Simulation summary

free-standing HfO2 slab (parent phase: polar orthorhombic Pca21, orientation: (100), cation layers: 6), bulk P along [001], HF surface density of 2 per 25 Å² on each of the two faces | PBEsol on r²SCAN+rVV10 geometries (remark: not checked against measurements; the bare film is only metastable) | binding energy per adsorbed HF relative to the pristine film (negative for favorable binding) -1.943 eV